According to GGA-PBEsol, a Mn_Hg center in stannite Cu₂HgSiTe₄ (substituted fraction x = 1/4) has a total spin magnetic moment of the cell of 4.926 μ_B and a maximum spin magnetic moment on a single atom of 4.212 μ_B.
At the HSEsol level, SrPdSi₃(100) (I4mm) (8.5 Å thick layer) shows a calculated band-gap energy of 0.00 eV.
At the HISS level, the (10-10) surface of Hf3Au2CuAl3 (P-62m) (11.6 Å film) shows a calculated band-gap energy of 0.00 eV.
At the r²SCAN level, the (001) surface of Rh6Zn5B (Immm) (12.2 Å film) shows a D(E) averaged from about 0.2 eV below to about 0.2 eV above E_F of 0.561 states/eV per atom.
At the r²SCAN level, RbKSc₂As₂O(100) (I4mm) (10.8 Å thick layer) shows a mean nearest-neighbour distance of 2.628 Å, a film thickness (nucleus to nucleus) of 9.135 Å and a minimum distance between any two atoms of 2.128 Å.
According to PET-OMAD-S (machine-learned potential), a Sn_Sb center in BiSbAs₂ (R3m) (substituted fraction x = 1/7) (remark: doubtful: it includes the strain energy of another functional's geometry) has a substitution energy E_sub of -0.25 eV.
At the HSEsol level, a sheet of Hf3S4Se2 (P31m) (3 layers) (remark: doubtful) shows a CBM depth below vacuum of 4.95 eV.
At the r²SCAN level, Ti₂Ir(100) (I4/mmm) (7.6 Å thick layer) shows a mean nearest-neighbour distance of 2.605 Å, a film thickness (nucleus to nucleus) of 6.059 Å and a minimum distance between any two atoms of 2.548 Å.
According to r2SCAN+rVV10, AuNi₃Sn₃(010) (Cm) (8.0 Å thick layer) has a work function φ of 4.63 eV.
According to r²SCAN, V substituting for Te in Ag2TeSe4 (Pbam) (1 in 4) has a D(E) averaged from about 0.4 eV below to about 0.4 eV above E_F of 0.322 states/eV per atom, a spin polarization near the Fermi level of 15.83 %, a total spin magnetic moment of the cell of 1.287 μ_B and a maximum spin magnetic moment on a single atom of 1.804 μ_B.
At the GGA-PBEsol level, Na₆AsBi (P-6m2) (remark: without LO-TO splitting) shows a highest Γ-point phonon frequency of 206 1/cm.
According to G0W0+BSE, KHI2 (I4/mcm) has a 589 nm refractive index with excitonic contributions included of 2.003.
At the optB88-vdW level, Zr2Si (I4/mcm) shows a D(E) averaged from about 0.4 eV below to about 0.4 eV above E_F of 0.616 states/eV per atom.
At the GGA-PBEsol level, ZrFeSb (P6₃mc) shows a polycrystalline transverse sound velocity of 2.813 km/s and a Debye temperature from elastic constants of 358.2 K.
According to r²SCAN, a P_Se center (4-fold site) in Sr₂SnSe₄ (Ama2) (substituted fraction x = 1/16) has a total spin magnetic moment of the cell of 1 μ_B and a maximum spin magnetic moment on a single atom of 0.405 μ_B.
At the HSE level, Al substituting for Li in Li2O (Fm-3m) (1 in 32) shows a calculated maximum gap around the Fermi energy of 6.252 eV and a calculated occupied-unoccupied gap of 0.000 eV. Experiment gives undoped Li2O (Fm-3m) a band gap of 8.0 eV (single crystal).
At the HSE level, an Al_Ge center (site 1 of 3) in GeSiCSn (Cm) (substituted fraction x = 1/6) shows a substitution energy E_sub of 0.84 eV.
At the r²SCAN level, BaPtSnGe₂ (I4mm) shows an a of 4.727 Å and a lattice constant c of 10.51 Å.
According to r²SCAN, a Vac_La× center in CaLaCuSSe₂ (Cmcm) (pure-element reservoirs, 36-atom supercell) has a formation energy of 7.80 eV.
At the HSE level, Mg₂La₈In(110) (C2/m) (10.4 Å thick layer) shows a D(E) averaged from about 0.2 eV below to about 0.2 eV above E_F of 1.030 states/eV per atom.
At the r²SCAN level, a Vac_Cd× center (site 4 of 6) in Cd₆STe₅ (P3m1) (36 atoms/cell) (remark: doubtful) shows a calculated maximum gap around the Fermi energy of 0.632 eV.
According to DFT-LDA, Ni₃Te₂Se₄(110) (C2/m) (3.6 Å thick layer) (remark: doubtful: the average over energy may be far from the value at the Fermi level itself, and can even change the other way) has a D(E) averaged from about 0.2 eV below to about 0.2 eV above E_F of 0.586 states/eV per atom.
According to mBEEF, AgGaSTe(010) (Cc) (8.4 Å thick layer) has a VBM depth below vacuum of 5.73 eV.
At the GGA-PBEsol level, the (110) surface of Fe4CoPd2Ni (P4mm) (3.7 Å film) shows a magnetic moment per atom of 1.88 Bohr magnetons per atom.